Calculations on Na in solid solution in Re (rhenium) in P6₃/mmc, hexagonal with RPBE on r²SCAN geometries (remark: the same calculation in r2SCAN missed its lab check on differences between solutes) yield an equilibrium activation enthalpy of vacancy-assisted diffusion, with its most stable site as the zero of energy of 4.18 eV.